Relaxed structures from a DFT study of W on Si's site at the Si core of the basal 30° Shockley partial in SiC (P63mc)

They can include metastable forms and reference structures, such as a clean host or a free molecule. Learned potentials proposed many of the starting structures, and made any amorphous part.

The defect in the dipole's cell (C448Si447W, net moment 2 μB), relaxed in r2SCAN:
896
Lattice="19.1785 -20.1684 -0.681 18.2296 20.1684 0.7312 0 0 12.3107" pbc="T T T"
Si 11.867 0.265 0.046
Si 20.798 -2.198 0.139
C 15.391 -0.33 0.086
C 17.272 -17.957 0.193
Si 20.836 -17.332 0.196
C 20.888 -15.442 0.25
C 20.89 -5.355 0.245
Si 19.098 -4.729 0.23
C 19.037 -2.834 0.162
C 24.437 -2.806 0.181
Si 15.486 -2.219 0.193
Si 26.23 -2.156 0.242
C 15.553 -15.434 0.284
Si 19.114 -14.809 0.26
C 19.141 -12.914 0.29
C 24.501 -12.927 0.315
Si 15.585 -12.288 0.324
Si 20.925 -12.29 0.292
C 15.592 -10.404 0.324
C 20.931 -10.399 0.303
Si 17.368 -9.772 0.302
Si 22.712 -9.764 0.326
C 17.36 -7.88 0.284
C 22.703 -7.864 0.321
Si 15.58 -7.261 0.298
Si 20.915 -7.246 0.285
C 15.559 -5.376 0.271
Si 13.779 -4.756 0.311
Si 24.474 -4.703 0.279
C 13.738 -2.863 0.275
Si 10.248 -2.318 0.336
C 13.806 -12.904 0.362
C 10.257 -10.391 0.425
C 26.288 -10.403 0.387
Si 12.036 -9.775 0.374
C 12.032 -7.893 0.355
Si 10.252 -7.286 0.416
Si 26.284 -7.222 0.404
C 10.248 -5.414 0.42
C 26.281 -5.319 0.38
Si 28.072 -9.771 0.456
C 28.07 -7.861 0.484
Si 8.479 -4.785 0.495
C 8.485 -2.906 0.535
C 31.686 -5.356 0.606
Si 29.913 -4.706 0.56
C 29.984 -2.81 0.642
Si 8.666 0.248 0.592
C 3.222 -2.845 0.667
Si 4.999 -2.221 0.651
Si 31.779 -2.194 0.71
C 5.074 -0.327 0.749
C 31.89 -0.298 0.843
Si 3.326 0.313 0.778
Si 35.426 0.321 0.84
Si 30.152 0.344 0.915
C 3.426 2.203 0.874
Si 7.05 2.788 0.939
C 8.847 2.115 0.99
C 30.206 2.242 1.024
Si 33.742 2.845 0.961
C 7.09 4.685 0.997
Si 5.303 5.338 0.965
Si 7.111 7.86 1.042
Si 28.482 2.968 1.134
Si 10.697 5.297 1.123
Si 32.018 5.375 1.067
C 10.69 7.212 1.126
C 28.491 4.825 1.157
Si 26.711 5.42 1.234
C 26.709 7.297 1.228
Si 12.473 7.851 1.208
Si 28.488 7.905 1.169
C 12.467 9.751 1.22
Si 24.927 10.399 1.225
C 24.929 12.28 1.222
C 24.998 2.247 1.304
C 12.496 4.684 1.259
C 23.183 4.752 1.317
Si 16.076 5.35 1.327
Si 21.404 5.372 1.339
C 16.052 7.246 1.284
C 21.384 7.264 1.307
Si 17.828 7.876 1.304
Si 23.154 7.896 1.281
C 17.819 9.765 1.293
C 23.15 9.776 1.264
Si 14.251 10.387 1.264
Si 19.598 10.399 1.292
C 14.259 12.288 1.286
C 19.606 12.292 1.3
Si 12.479 12.918 1.254
Si 17.831 12.914 1.31
Si 23.16 12.908 1.269
C 17.857 14.804 1.342
C 23.175 14.791 1.301
Si 16.087 15.437 1.343
Si 21.412 15.431 1.338
Si 25.073 0.345 1.42
C 14.338 2.19 1.421
C 19.702 2.217 1.424
Si 12.522 2.786 1.353
Si 17.914 2.838 1.424
Si 23.222 2.864 1.364
C 17.864 4.727 1.356
C 16.14 17.333 1.406
Si 17.928 17.964 1.42
C 23.34 -0.3 1.516
Si 19.8 0.323 1.531
C 18.007 19.859 1.497
C 18.053 -0.321 1.573
Si 14.448 0.299 1.599
C 19.933 -17.959 1.721
Si 18.169 -17.328 1.74
C 16.386 -2.846 1.732
C 21.725 -2.823 1.693
Si 18.14 -2.209 1.687
Si 23.499 -2.185 1.685
C 12.66 -0.351 1.693
C 18.216 -15.439 1.793
Si 16.447 -14.805 1.823
Si 21.792 -14.815 1.798
C 21.818 -12.917 1.829
Si 18.251 -12.29 1.834
C 18.259 -10.402 1.839
Si 20.037 -9.769 1.839
C 14.693 -7.881 1.846
C 20.027 -7.873 1.825
Si 18.245 -7.253 1.816
C 18.22 -5.366 1.78
C 23.58 -5.337 1.821
Si 16.436 -4.739 1.792
Si 21.778 -4.719 1.775
Si 12.824 -2.234 1.806
C 16.471 -12.913 1.853
Si 12.924 -12.275 1.911
Si 23.606 -12.295 1.852
C 12.927 -10.398 1.905
C 23.609 -10.399 1.871
Si 14.702 -9.772 1.866
Si 25.392 -9.764 1.918
C 25.385 -7.855 1.928
Si 12.912 -7.266 1.882
Si 23.595 -7.233 1.864
C 12.892 -5.38 1.866
Si 11.112 -4.758 1.943
Si 27.195 -4.661 1.921
C 27.216 -2.728 1.854
Si 9.364 -9.774 1.972
C 9.362 -7.899 1.96
Si 7.59 -7.276 2.021
Si 28.969 -7.227 2.041
C 7.598 -5.401 2.045
C 11.064 -2.832 1.95
C 28.981 -5.321 2.062
Si 5.839 -4.75 2.105
Si 7.665 -2.259 2.117
Si 32.592 -4.724 2.169
C 5.876 -2.856 2.164
C 32.651 -2.827 2.243
Si 2.351 -2.208 2.217
Si 29.064 -2.163 2.162
C 7.826 -0.367 2.196
Si 34.444 -2.201 2.275
C 2.422 -0.313 2.295
Si 0.67 0.319 2.318
Si 6.026 0.288 2.278
Si 27.634 0.546 2.34
C 34.528 -0.306 2.37
Si 32.77 0.33 2.406
C 6.126 2.175 2.446
Si 4.344 2.82 2.431
C 29.276 -0.293 2.456
C 32.848 2.22 2.496
C 4.394 4.713 2.488
Si 9.78 2.727 2.62
Si 31.095 2.862 2.564
C 9.791 4.646 2.626
C 31.127 4.751 2.612
Si 8.001 5.31 2.561
C 8.008 7.222 2.587
C 27.62 2.366 2.697
Si 29.371 5.418 2.688
C 29.377 7.296 2.699
Si 9.793 7.849 2.655
C 9.788 9.753 2.684
Si 11.571 10.39 2.749
Si 25.851 2.917 2.814
C 25.828 4.79 2.79
Si 13.394 5.329 2.8
Si 24.054 5.397 2.839
C 13.375 7.23 2.762
C 18.721 7.255 2.849
C 24.043 7.282 2.817
Si 15.155 7.865 2.812
Si 20.494 7.884 2.844
Si 25.818 7.904 2.773
C 15.146 9.758 2.809
C 20.487 9.77 2.829
C 25.815 9.778 2.756
Si 16.927 10.393 2.83
Si 22.263 10.402 2.808
C 11.573 12.298 2.777
C 16.936 12.29 2.844
C 22.269 12.29 2.81
Si 15.157 12.914 2.834
Si 20.498 12.914 2.839
C 11.606 2.136 2.896
C 22.353 2.23 2.922
Si 15.236 2.824 2.949
Si 20.574 2.848 2.947
C 15.19 4.714 2.867
C 20.526 4.737 2.89
Si 18.744 5.361 2.888
C 15.186 14.806 2.868
C 20.52 14.801 2.871
Si 18.753 15.435 2.89
C 18.8 17.33 2.949
C 26.05 -0.25 2.978
Si 22.442 0.335 3.037
C 17.034 2.207 2.973
C 15.399 -0.334 3.13
C 20.694 -0.311 3.087
Si 17.144 0.311 3.086
C 19.044 -2.834 3.237
Si 20.808 -2.199 3.21
C 17.272 -17.956 3.27
Si 20.837 -17.333 3.272
C 20.888 -15.442 3.327
Si 19.114 -14.809 3.337
C 15.559 -5.377 3.345
C 20.891 -5.355 3.32
Si 19.1 -4.729 3.307
C 13.737 -2.867 3.332
C 24.445 -2.788 3.26
Si 15.484 -2.222 3.257
Si 26.235 -2.117 3.292
Si 11.79 0.255 3.294
C 15.554 -15.434 3.361
C 13.807 -12.903 3.439
C 19.141 -12.914 3.368
C 24.499 -12.924 3.393
Si 15.585 -12.288 3.4
Si 20.925 -12.29 3.369
C 15.592 -10.404 3.399
C 20.931 -10.399 3.381
Si 12.036 -9.774 3.45
Si 17.368 -9.773 3.379
Si 22.712 -9.765 3.403
C 12.033 -7.893 3.432
C 17.359 -7.88 3.36
C 22.703 -7.864 3.397
Si 15.58 -7.262 3.375
Si 20.915 -7.245 3.362
C 26.281 -5.304 3.445
Si 13.78 -4.758 3.383
Si 24.477 -4.692 3.357
C 10.256 -10.389 3.503
C 26.288 -10.405 3.466
Si 28.071 -9.769 3.532
Si 10.252 -7.287 3.484
Si 26.284 -7.215 3.475
C 10.247 -5.416 3.491
C 28.067 -7.857 3.56
Si 8.476 -4.791 3.584
Si 29.899 -4.7 3.636
C 8.473 -2.917 3.646
Si 10.227 -2.317 3.597
C 31.678 -5.351 3.682
C 3.223 -2.844 3.739
C 29.945 -2.804 3.709
Si 5.001 -2.221 3.72
Si 31.758 -2.188 3.784
C 5.084 -0.326 3.793
Si 3.331 0.312 3.836
Si 8.593 0.263 3.841
C 31.865 -0.293 3.936
Si 35.428 0.322 3.918
C 3.429 2.202 3.949
Si 30.106 0.352 4.005
Si 7.036 2.803 4.024
Si 33.742 2.847 4.038
Si 5.3 5.343 4.044
C 8.812 2.139 4.086
C 30.206 2.241 4.106
C 7.082 4.696 4.077
Si 32.019 5.375 4.144
Si 7.111 7.859 4.12
C 10.216 -0.507 4.159
Si 28.475 2.929 4.22
C 28.487 4.804 4.238
Si 10.699 5.297 4.198
C 10.691 7.211 4.202
Si 28.487 7.908 4.246
C 12.502 4.688 4.33
Si 26.713 5.417 4.311
C 26.71 7.296 4.304
Si 12.473 7.852 4.285
C 12.466 9.753 4.297
C 23.15 9.777 4.341
Si 14.25 10.389 4.341
Si 24.927 10.4 4.302
C 24.93 12.282 4.298
Si 12.475 12.922 4.331
Si 23.16 12.909 4.345
C 24.995 2.266 4.377
Si 12.536 2.796 4.425
Si 23.22 2.869 4.438
C 17.862 4.725 4.434
C 23.18 4.756 4.393
Si 16.075 5.348 4.405
Si 21.403 5.374 4.416
C 16.052 7.245 4.362
C 21.384 7.266 4.385
Si 17.828 7.876 4.382
Si 23.154 7.898 4.358
C 17.819 9.765 4.37
Si 19.598 10.399 4.37
C 14.256 12.29 4.363
C 19.606 12.292 4.378
Si 17.831 12.914 4.388
C 17.858 14.804 4.42
C 23.176 14.792 4.374
Si 16.088 15.437 4.421
Si 21.412 15.431 4.413
Si 25.106 0.376 4.481
C 14.355 2.192 4.493
C 19.699 2.216 4.501
Si 17.912 2.836 4.502
C 16.144 17.333 4.484
Si 17.93 17.964 4.499
C 23.357 -0.287 4.578
Si 19.789 0.321 4.608
C 18.008 19.859 4.577
C 12.845 -0.366 4.75
C 18.034 -0.32 4.651
Si 14.533 0.298 4.661
C 19.935 -17.96 4.799
Si 18.169 -17.329 4.818
C 16.375 -2.843 4.808
C 21.725 -2.82 4.766
Si 18.133 -2.209 4.76
Si 23.497 -2.173 4.755
C 18.216 -15.44 4.871
Si 16.447 -14.805 4.901
Si 21.789 -14.811 4.876
C 16.47 -12.912 4.931
C 21.817 -12.914 4.907
Si 18.251 -12.29 4.912
Si 23.606 -12.295 4.93
C 18.258 -10.402 4.917
C 23.609 -10.398 4.948
Si 14.707 -9.777 4.943
Si 20.037 -9.769 4.916
C 14.704 -7.894 4.924
C 20.026 -7.873 4.902
Si 18.243 -7.253 4.893
Si 23.595 -7.231 4.939
C 12.926 -5.419 4.943
C 18.217 -5.365 4.856
C 23.579 -5.335 4.894
Si 16.431 -4.738 4.869
Si 21.779 -4.717 4.85
C 27.197 -2.729 4.893
Si 12.87 -2.261 4.88
Si 12.924 -12.274 4.988
C 12.928 -10.396 4.982
Si 25.393 -9.761 4.995
C 9.365 -7.891 5.039
C 25.386 -7.85 5.002
Si 12.929 -7.286 4.96
Si 11.152 -4.838 5.017
Si 27.187 -4.656 4.988
C 11.165 -3.009 5.02
Si 9.366 -9.771 5.051
Si 7.588 -7.278 5.1
Si 28.966 -7.225 5.118
C 7.59 -5.405 5.125
C 28.975 -5.319 5.139
Si 5.829 -4.756 5.184
Si 32.59 -4.724 5.243
C 5.844 -2.87 5.244
Si 7.602 -2.251 5.199
Si 29.027 -2.147 5.233
C 32.649 -2.828 5.309
Si 2.358 -2.209 5.295
Si 34.443 -2.201 5.347
C 7.614 -0.357 5.296
C 2.441 -0.313 5.371
C 34.532 -0.306 5.443
Si 0.678 0.318 5.395
Si 5.929 0.304 5.369
C 29.167 -0.262 5.515
Si 32.779 0.332 5.473
C 6.101 2.189 5.526
Si 4.334 2.832 5.511
C 32.851 2.222 5.573
Si 31.099 2.865 5.637
C 4.388 4.721 5.567
Si 8.002 5.311 5.638
Si 9.799 2.741 5.688
C 9.796 4.653 5.703
C 31.128 4.753 5.688
C 8.008 7.222 5.665
Si 9.793 7.849 5.733
C 27.59 2.379 5.768
Si 29.373 5.423 5.757
C 13.374 7.229 5.84
C 29.378 7.299 5.773
Si 25.818 7.905 5.85
C 9.788 9.755 5.761
C 25.816 9.78 5.833
Si 11.571 10.392 5.826
C 10.243 -0.515 5.9
Si 25.835 2.937 5.886
C 15.188 4.713 5.947
C 25.822 4.804 5.868
Si 13.392 5.326 5.881
Si 24.05 5.404 5.917
C 18.721 7.256 5.927
C 24.041 7.287 5.895
Si 15.154 7.865 5.889
Si 20.493 7.885 5.922
C 15.145 9.758 5.886
C 20.487 9.771 5.906
Si 16.927 10.393 5.907
Si 22.263 10.403 5.885
C 11.571 12.3 5.855
C 16.935 12.29 5.921
C 22.27 12.292 5.888
Si 15.156 12.914 5.911
Si 20.498 12.915 5.917
C 15.185 14.806 5.944
C 20.522 14.802 5.949
C 25.943 -0.27 6.027
C 11.636 2.154 5.955
C 22.353 2.234 5.998
Si 15.233 2.823 6.029
Si 20.573 2.849 6.024
C 20.526 4.738 5.967
Si 18.744 5.361 5.965
Si 18.755 15.436 5.968
C 18.804 17.331 6.027
Si 22.444 0.34 6.102
Si 27.592 0.559 6.125
C 17.032 2.207 6.055
C 15.391 -0.33 6.241
C 20.696 -0.31 6.157
Si 11.867 0.265 6.202
Si 17.141 0.312 6.183
C 17.272 -17.957 6.348
C 19.036 -2.834 6.307
C 24.423 -2.797 6.336
Si 15.486 -2.219 6.347
Si 20.797 -2.199 6.278
Si 26.197 -2.121 6.329
Si 20.836 -17.332 6.352
C 15.553 -15.434 6.44
C 20.888 -15.442 6.405
Si 19.114 -14.809 6.415
C 19.14 -12.914 6.446
Si 20.925 -12.29 6.447
C 17.36 -7.88 6.439
Si 20.915 -7.246 6.438
C 15.559 -5.376 6.426
C 20.889 -5.355 6.394
Si 19.098 -4.729 6.382
Si 24.468 -4.696 6.434
C 13.738 -2.863 6.43
C 13.805 -12.903 6.517
C 24.502 -12.926 6.471
Si 15.584 -12.288 6.479
C 15.592 -10.404 6.479
C 20.931 -10.399 6.458
C 26.288 -10.402 6.544
Si 12.036 -9.774 6.529
Si 17.368 -9.772 6.457
Si 22.712 -9.765 6.479
C 12.032 -7.892 6.511
C 22.702 -7.865 6.472
Si 15.58 -7.261 6.453
C 26.275 -5.303 6.516
Si 13.779 -4.756 6.466
Si 10.248 -2.318 6.492
C 10.257 -10.39 6.58
Si 28.071 -9.767 6.61
C 28.067 -7.855 6.638
Si 10.253 -7.286 6.571
Si 26.283 -7.213 6.551
C 10.248 -5.414 6.576
Si 8.479 -4.785 6.651
Si 29.903 -4.698 6.706
C 8.485 -2.906 6.691
Si 8.666 0.248 6.747
C 31.679 -5.351 6.758
C 3.222 -2.845 6.823
C 29.962 -2.801 6.763
Si 5 -2.221 6.807
Si 31.77 -2.19 6.849
C 5.074 -0.327 6.905
Si 3.327 0.313 6.934
C 31.885 -0.295 6.995
Si 35.425 0.322 6.995
C 3.426 2.203 7.03
Si 30.146 0.349 7.064
C 8.847 2.115 7.145
Si 7.05 2.788 7.094
Si 33.741 2.846 7.117
Si 5.303 5.339 7.121
C 30.204 2.246 7.176
C 7.09 4.686 7.153
Si 32.018 5.375 7.222
Si 7.112 7.861 7.198
Si 28.482 2.979 7.287
C 28.492 4.833 7.311
Si 10.698 5.297 7.279
C 10.69 7.212 7.281
Si 28.488 7.905 7.324
C 12.496 4.684 7.414
Si 26.71 5.423 7.389
C 16.052 7.246 7.439
C 26.708 7.299 7.383
Si 12.473 7.853 7.363
Si 23.153 7.898 7.437
C 12.466 9.753 7.374
C 17.819 9.765 7.448
C 23.15 9.777 7.419
Si 14.25 10.389 7.419
Si 19.598 10.399 7.447
Si 24.927 10.399 7.381
C 14.256 12.29 7.44
C 24.929 12.28 7.377
Si 12.476 12.922 7.408
Si 23.16 12.908 7.424
C 24.988 2.273 7.451
Si 12.523 2.786 7.509
Si 23.216 2.874 7.516
C 17.864 4.727 7.512
C 23.178 4.759 7.471
Si 16.076 5.35 7.482
Si 21.401 5.376 7.494
C 21.383 7.267 7.463
Si 17.828 7.876 7.459
C 19.606 12.292 7.455
Si 17.831 12.915 7.465
C 17.857 14.804 7.497
C 23.175 14.791 7.456
Si 16.086 15.438 7.498
Si 21.412 15.431 7.493
Si 25.053 0.381 7.559
C 14.339 2.19 7.577
C 19.703 2.217 7.579
Si 17.915 2.838 7.579
C 16.139 17.334 7.56
Si 17.928 17.964 7.575
C 18.053 -0.321 7.727
C 23.327 -0.29 7.665
Si 19.8 0.321 7.685
C 18.006 19.859 7.653
C 21.696 -2.822 7.834
Si 18.142 -2.21 7.838
Si 23.458 -2.176 7.823
C 12.66 -0.351 7.849
Si 14.449 0.298 7.754
C 19.932 -17.959 7.877
Si 18.168 -17.328 7.895
C 18.216 -15.439 7.949
C 18.221 -5.365 7.934
Si 16.437 -4.739 7.947
Si 21.771 -4.718 7.926
C 16.387 -2.846 7.886
C 27.264 -2.736 7.889
Si 16.447 -14.805 7.978
Si 21.793 -14.815 7.953
C 16.471 -12.913 8.009
C 21.819 -12.915 7.984
Si 18.251 -12.29 7.989
Si 23.606 -12.293 8.007
C 18.259 -10.402 7.995
C 23.61 -10.395 8.026
Si 14.702 -9.771 8.021
Si 20.037 -9.768 7.994
C 14.693 -7.881 8.001
C 20.028 -7.872 7.98
Si 12.912 -7.266 8.037
Si 18.245 -7.253 7.971
Si 23.592 -7.235 8.014
C 12.892 -5.38 8.021
C 23.57 -5.346 7.966
Si 27.202 -4.659 8.047
Si 12.825 -2.234 7.962
Si 12.924 -12.275 8.067
C 12.927 -10.398 8.06
Si 9.364 -9.775 8.128
Si 25.394 -9.757 8.074
C 9.362 -7.899 8.116
C 25.387 -7.842 8.082
Si 11.112 -4.758 8.098
C 11.065 -2.832 8.106
Si 7.59 -7.276 8.176
Si 28.969 -7.225 8.195
C 7.598 -5.401 8.2
C 28.983 -5.319 8.215
Si 5.839 -4.75 8.261
Si 32.588 -4.723 8.321
C 5.877 -2.856 8.319
Si 7.665 -2.259 8.273
Si 29.093 -2.148 8.308
C 32.643 -2.825 8.389
Si 2.351 -2.208 8.373
Si 34.44 -2.201 8.426
C 7.826 -0.367 8.351
Si 6.026 0.287 8.433
C 2.422 -0.313 8.45
C 34.526 -0.306 8.523
Si 0.67 0.319 8.473
Si 27.639 0.568 8.477
C 29.277 -0.284 8.612
Si 32.767 0.33 8.56
C 6.125 2.175 8.601
Si 4.344 2.82 8.586
C 4.395 4.714 8.644
C 32.847 2.22 8.651
Si 31.094 2.862 8.719
Si 8.001 5.31 8.716
C 8.008 7.222 8.742
C 27.624 2.383 8.848
Si 9.78 2.727 8.775
C 9.791 4.646 8.782
C 31.126 4.75 8.767
Si 29.37 5.419 8.845
Si 9.793 7.85 8.81
C 9.788 9.757 8.838
C 25.826 4.793 8.947
C 13.376 7.23 8.917
C 29.377 7.296 8.855
Si 25.818 7.904 8.929
C 25.815 9.778 8.912
Si 11.571 10.391 8.904
C 11.573 12.299 8.932
Si 25.849 2.919 8.969
C 15.19 4.713 9.022
C 20.525 4.738 9.045
Si 13.395 5.329 8.955
Si 18.744 5.361 9.043
Si 24.053 5.399 8.995
C 18.721 7.256 9.005
C 24.043 7.283 8.973
Si 15.155 7.865 8.966
Si 20.493 7.885 9
C 15.146 9.758 8.963
C 20.487 9.771 8.984
Si 16.927 10.394 8.985
Si 22.263 10.403 8.963
C 16.935 12.29 8.999
C 22.269 12.291 8.966
Si 15.157 12.914 8.989
Si 20.497 12.915 8.995
C 15.184 14.807 9.021
C 20.519 14.801 9.027
Si 18.753 15.436 9.045
C 26.028 -0.168 9.088
C 11.606 2.136 9.051
C 17.035 2.206 9.128
C 22.353 2.234 9.078
Si 15.237 2.824 9.104
Si 20.573 2.849 9.103
C 18.799 17.33 9.104
C 20.691 -0.31 9.243
Si 17.146 0.311 9.242
Si 22.437 0.339 9.192
C 15.4 -0.334 9.285
C 17.272 -17.957 9.425
Si 20.837 -17.333 9.427
C 19.038 -2.834 9.393
C 24.297 -2.822 9.403
Si 15.487 -2.222 9.412
Si 20.8 -2.199 9.365
Si 11.79 0.255 9.45
C 15.553 -15.434 9.517
C 20.888 -15.442 9.482
Si 19.114 -14.809 9.492
C 19.141 -12.914 9.523
C 24.5 -12.923 9.548
Si 20.925 -12.29 9.524
C 20.931 -10.399 9.536
Si 17.368 -9.772 9.534
C 17.36 -7.879 9.515
Si 15.581 -7.261 9.531
Si 20.915 -7.244 9.518
C 15.56 -5.376 9.501
C 20.891 -5.353 9.476
Si 13.78 -4.758 9.538
Si 19.098 -4.728 9.463
Si 24.442 -4.698 9.509
C 13.739 -2.867 9.487
W 26.255 -2.176 9.53
C 13.806 -12.904 9.595
Si 15.585 -12.288 9.555
C 15.592 -10.404 9.554
C 26.288 -10.402 9.62
Si 12.036 -9.775 9.605
Si 22.712 -9.764 9.558
C 12.033 -7.893 9.588
C 22.703 -7.864 9.552
Si 10.252 -7.287 9.64
Si 26.285 -7.2 9.632
C 10.247 -5.416 9.646
C 26.283 -5.26 9.603
C 10.256 -10.389 9.658
Si 28.07 -9.767 9.687
C 28.067 -7.851 9.716
Si 8.476 -4.791 9.739
C 31.681 -5.353 9.837
Si 29.903 -4.704 9.792
C 8.473 -2.917 9.801
Si 10.227 -2.316 9.752
C 3.222 -2.844 9.894
C 29.955 -2.805 9.866
Si 5.001 -2.221 9.876
Si 31.764 -2.189 9.939
C 5.084 -0.326 9.948
Si 3.33 0.312 9.991
Si 8.593 0.263 9.997
C 31.867 -0.294 10.091
Si 35.427 0.321 10.073
C 3.429 2.202 10.104
Si 30.109 0.352 10.165
C 8.812 2.139 10.241
Si 7.036 2.803 10.179
Si 33.741 2.846 10.194
C 7.082 4.696 10.232
Si 5.3 5.344 10.199
C 10.217 -0.507 10.314
C 30.207 2.24 10.263
Si 32.019 5.375 10.3
Si 7.111 7.861 10.275
Si 28.476 2.929 10.376
C 28.487 4.804 10.395
Si 10.699 5.297 10.353
C 10.691 7.212 10.357
Si 12.474 7.851 10.44
Si 28.487 7.907 10.402
C 24.994 2.268 10.54
C 12.502 4.688 10.485
C 23.18 4.756 10.549
Si 26.712 5.415 10.468
C 16.052 7.245 10.517
C 21.383 7.266 10.54
C 26.709 7.295 10.461
Si 17.828 7.876 10.537
Si 23.154 7.897 10.514
C 12.467 9.751 10.451
C 17.819 9.765 10.526
C 23.15 9.777 10.497
Si 14.251 10.388 10.496
Si 19.598 10.399 10.525
Si 24.927 10.4 10.458
C 14.258 12.289 10.518
C 19.606 12.292 10.533
C 24.93 12.282 10.454
Si 12.478 12.92 10.486
Si 17.831 12.914 10.543
Si 23.16 12.909 10.5
C 23.176 14.792 10.529
Si 25.101 0.371 10.632
C 14.355 2.191 10.649
Si 12.536 2.796 10.58
Si 23.22 2.869 10.596
C 17.863 4.725 10.59
Si 16.075 5.348 10.56
Si 21.403 5.374 10.571
C 17.857 14.804 10.575
Si 16.087 15.437 10.576
Si 21.412 15.431 10.569
C 16.14 17.333 10.637
C 23.35 -0.285 10.736
C 19.7 2.216 10.658
Si 17.912 2.836 10.658
Si 17.928 17.964 10.653
C 18.007 19.859 10.732
C 18.036 -0.32 10.809
Si 14.534 0.298 10.816
Si 19.791 0.321 10.766
C 21.699 -2.821 10.937
Si 18.135 -2.209 10.919
Si 23.462 -2.172 10.924
C 12.845 -0.366 10.905
C 19.935 -17.96 10.954
Si 18.169 -17.33 10.973
C 18.216 -15.44 11.026
Si 21.79 -14.811 11.032
Si 18.243 -7.253 11.049
C 18.218 -5.364 11.013
Si 16.432 -4.737 11.026
Si 21.773 -4.716 11.011
C 16.376 -2.842 10.965
Si 12.871 -2.261 11.036
Si 16.447 -14.805 11.056
C 16.47 -12.912 11.087
C 21.817 -12.913 11.062
Si 12.924 -12.274 11.144
Si 18.251 -12.29 11.067
Si 23.606 -12.293 11.086
C 12.928 -10.397 11.138
C 18.258 -10.402 11.072
C 23.61 -10.396 11.104
Si 14.707 -9.777 11.099
Si 20.037 -9.768 11.072
Si 25.394 -9.759 11.149
C 14.704 -7.894 11.079
C 20.027 -7.872 11.058
Si 12.929 -7.286 11.115
Si 23.593 -7.234 11.097
C 12.926 -5.419 11.099
C 23.572 -5.342 11.056
Si 9.366 -9.771 11.206
C 9.365 -7.891 11.194
C 25.388 -7.844 11.158
Si 11.152 -4.838 11.172
Si 27.223 -4.688 11.189
C 11.165 -3.009 11.175
C 27.322 -2.809 11.221
Si 7.588 -7.278 11.255
Si 28.977 -7.237 11.276
C 7.59 -5.405 11.28
C 28.999 -5.345 11.299
Si 5.829 -4.756 11.339
Si 32.592 -4.726 11.399
C 5.844 -2.87 11.399
Si 7.602 -2.251 11.354
Si 29.081 -2.163 11.432
C 32.649 -2.83 11.469
Si 2.358 -2.209 11.45
Si 34.443 -2.202 11.504
C 7.614 -0.357 11.451
C 2.44 -0.313 11.526
Si 5.929 0.304 11.524
C 34.533 -0.307 11.599
Si 0.678 0.318 11.55
Si 32.78 0.33 11.63
C 29.18 -0.269 11.68
C 6.101 2.189 11.681
C 32.851 2.22 11.729
Si 4.334 2.832 11.666
C 4.388 4.721 11.722
Si 9.799 2.741 11.843
Si 31.099 2.863 11.794
C 31.128 4.752 11.844
Si 8.002 5.311 11.793
C 8.008 7.223 11.82
C 27.593 2.365 11.925
C 9.796 4.653 11.858
Si 29.372 5.421 11.914
C 29.378 7.297 11.93
Si 9.793 7.849 11.887
C 9.789 9.755 11.915
Si 25.838 2.927 12.047
C 25.823 4.797 12.027
Si 13.392 5.325 12.036
C 13.374 7.228 11.996
Si 15.154 7.864 12.045
Si 25.818 7.904 12.005
C 15.145 9.757 12.041
C 25.816 9.779 11.989
Si 11.574 10.387 11.982
Si 22.263 10.403 12.041
C 11.579 12.291 12.01
C 22.27 12.292 12.043
C 10.243 -0.515 12.055
C 11.636 2.154 12.111
C 15.188 4.713 12.103
C 20.527 4.737 12.122
Si 18.745 5.361 12.12
Si 24.052 5.4 12.073
C 18.721 7.255 12.082
C 24.042 7.284 12.051
Si 20.494 7.884 12.077
C 20.487 9.77 12.062
Si 16.927 10.393 12.063
C 16.936 12.289 12.077
Si 15.158 12.913 12.067
Si 20.498 12.915 12.072
C 15.186 14.805 12.099
C 20.521 14.802 12.104
Si 18.754 15.436 12.123
C 25.957 -0.304 12.176
C 17.032 2.207 12.21
C 22.355 2.231 12.157
Si 15.233 2.823 12.185
Si 20.575 2.848 12.181
C 18.802 17.331 12.181
C 20.699 -0.309 12.319
Si 17.141 0.312 12.34
Si 22.449 0.338 12.263
Si 27.596 0.543 12.285
